Task: estimate the DFT-r2SCAN result for (111) cleavage through a layer of substitutional Be on Ir sites in iridium (Ir) [Fm3̄m] (3.91 Be per nm² or 1 per 4 primitive cells of the plane, neutral cell, cut between atomic planes 2.22 Å apart) (remark: not checked against measurements).
Answer: W_sep(with Be) − W_sep(pure) per Be atom for rigid cleavage 0.27 eV, peak tensile stress in unrelaxed cleavage 42.1 GPa and peak traction change Δσ_max/σ_max,0 relative to the pure crystal -0.9 %